DFT results

We ran HSE12s on a (110) slab of tetragonal Zr₂Hf₃CN₄ (I4/mmm) (4.5 Å slab) and found that its WF is 2.7 eV.
When TaMoNb4W10 (Amm2) is calculated with SOGGA, the density of electronic states g(E) within roughly 0.4 eV on either side of the Fermi level is 0.472 states/eV per atom.
We ran r2SCAN+rVV10 on a sheet of MoTe2 (P-6m2) (2 layers) and found that its average distance from each atom to its closest neighbor is 2.720 Å, its thickness d from the bottommost to the topmost atom is 10.68 Å and its average interlayer distance d is 7.096 Å.
When a neutral C vacancy in Ta2W4CN5 (P3m1) (48-atom cell, from the pure elements) is calculated with TM (remark: doubtful: it includes the strain energy of another functional's geometry), the defect formation energy is 1.7 eV.
We ran rMS-RPBEl on a (100) slab of tetragonal SnAlZn₂Ba (I4mm) (6.9 Å slab) and found that its theoretical VBM–CBM gap is 0.0 eV.
Experimentally, NbSe2 (P-6m2) has a = 3.44, c = 25.24 Å (4Ha). When hexagonal niobium diselenide (NbSe₂) (P-6m2) is calculated with rVV10, the lattice constant a is 3.511 Å and the unit cell dimension c is 25.43 Å.
When Br replacing Se (BrSe) (site 3 of 3) in monoclinic antimony selenide (Sb₂Se₃) (P2₁/m) (site fraction 1/24) is calculated with rev-vdW-DF2 (remark: doubtful: it includes the strain energy of another functional's geometry), the substitution energy is -0.3 eV.
We ran rMS-RPBEl on a (001) slab of cubic Rh₄MgSe₈ (F-43m) (5.2 Å slab) and found that its WF is 4.8 eV.
When La2Pt3HfGe4 (P-4m2) is calculated with SG4 (remark: doubtful: it includes the strain energy of another functional's geometry), the formation enthalpy is -1.0 eV/atom.
We ran OFR2 on tetragonal Sn₄Cu₄Au₃Pd (I4mm) (remark: doubtful) and found that its density of electronic states g(E) within roughly 0.4 eV on either side of the Fermi level is 0.338 states/eV per atom.
When Cd substituting for Mg in MgAl2O4 (I41/amd) (1 in 4) is calculated with HSE06, the theoretical largest E_g near the Fermi energy is 6.005 eV and the theoretical HOMO-LUMO energy gap ΔE_HL is 6.005 eV.
When a two-dimensional crystal of monoclinic GaIn₇Se₅S₃ (Pm) (layer number N = 1) is calculated with HISS (remark: doubtful), the IP is 6.8 eV.